Computed values

Within r2SCAN+rVV10, a freestanding HfO₂ membrane with (001) faces and 6 cation layers, derived from the polar oIII polymorph (Pca2_1) (polar c axis, NH₂⁻ groups added to the positive face and H⁺ ions to the negative face, 1 of each per 26 Å² surface cell) (remark: not checked against measurements) is found to have a distance between cation planes 1 and 2, counting from the positively polarised side of 2.401 Å, a distance between cation planes 2 and 3, counting from the positively polarised side of 2.499 Å, a distance between cation planes 3 and 4, counting from the positively polarised side of 2.502 Å, a distance between cation planes 4 and 5, counting from the positively polarised side of 2.528 Å and a distance between cation planes 5 and 6, counting from the positively polarised side of 2.486 Å.
an isolated slab with 6 metal-atom layers built from bulk P42/nmc ZrO₂ in the (001) orientation (indexing cell 3.6 Å × 3.6 Å × 5.2 Å, H₂O uptake of 4 per 26 Å² per side) was studied in r2SCAN+rVV10 (remark: not checked against measurements; it may have no barrier to the lower form; only metastable), where its d_1,2 (cation layers numbered from the surface, mean of both surfaces) equals 2.595 Å, its d_2,3 (cation layers numbered from the surface, mean of both surfaces) equals 2.600 Å and its d_3,4 (cation layers numbered from the surface, mean of both surfaces) equals 2.600 Å.
an unsupported ultrathin film of rutile-phase TiO₂ (P42/mnm) consisting of 4 cation planes parallel to (110) (biaxially strained by +2%, no adsorbates) was studied in r2SCAN+rVV10 (remark: not checked against measurements), where its d_1,2 (cation layers numbered from the surface, mean of both surfaces) equals 3.237 Å and its d_2,3 (cation layers numbered from the surface, mean of both surfaces) equals 3.286 Å.
Within r2SCAN+rVV10, a slab model of the monoclinic Hf₀.₅Zr₀.₅O₂ (110) surface (P21/c, free-standing, 8 cation layers) (hafnium planes alternating with zirconium planes, each surface having 2 oxygen atom(s) per 38 Å² cell replaced with 2 fluorine atoms apiece) (remark: not checked against measurements) is found to have a cation interlayer distance d_1,2, counted from the higher-vacuum-level face of 1.568 Å, a cation interlayer distance d_2,3, counted from the higher-vacuum-level face of 2.065 Å, a cation interlayer distance d_3,4, counted from the higher-vacuum-level face of 1.545 Å, a cation interlayer distance d_4,5, counted from the higher-vacuum-level face of 2.089 Å, a cation interlayer distance d_5,6, counted from the higher-vacuum-level face of 1.543 Å and a cation interlayer distance d_6,7, counted from the higher-vacuum-level face of 2.065 Å.
Within r2SCAN+rVV10, a free-standing (01-12) film of 5 cation layers cut from α (corundum, R-3c) Al2O3 (indexed on a 4.8 × 4.8 × 13.0 Å cell, bare) (remark: not checked against measurements) is found to have a cation interlayer distance d_1,2, counted from the higher-vacuum-level face of 1.874 Å, a cation interlayer distance d_2,3, counted from the higher-vacuum-level face of 1.440 Å, a cation interlayer distance d_3,4, counted from the higher-vacuum-level face of 2.106 Å and a cation interlayer distance d_4,5, counted from the higher-vacuum-level face of 1.282 Å.
Within r2SCAN+rVV10, a free-standing (100) film of 8 cation layers cut from body-centred tetragonal (P42/mnm) GaN (indexed on a 5.5 × 5.5 × 3.2 Å cell, bare) (remark: not checked against measurements) is found to have a d_1,2 (cation layers numbered from the surface, mean of both surfaces) of 2.620 Å, a d_2,3 (cation layers numbered from the surface, mean of both surfaces) of 2.709 Å, a d_3,4 (cation layers numbered from the surface, mean of both surfaces) of 2.727 Å and a d_4,5 (cation layers numbered from the surface, mean of both surfaces) of 2.730 Å.
an isolated slab of 2 cation layers cut parallel to the (001) plane of β-Ga₂O₃ (space group C2/m) (hkl relative to a 12.2 Å × 3.0 Å × 5.8 Å cell, unpassivated) was studied in r2SCAN+rVV10 (remark: not checked against measurements; the film left that phase as it relaxed, and what it became depends on the search), where its d_1,2 (cation layers numbered from the surface, mean of both surfaces) equals 2.972 Å.
a freestanding AlN thin film with (0001) orientation and 2 cation layers derived from the wurtzite structure (P63mc) (2×2 cell, with 3 × (OH⁻ added on the positive face and H⁺ added on the negative face) per 33 Å² cell, faces named by its polarization as cut) was studied in r2SCAN+rVV10 (remark: not checked against measurements; the film left that phase as it relaxed, and what it became depends on the search; the phase may yet survive in DFT), where its distance between cation planes 1 and 2, counting from the positively polarised side equals 2.689 Å.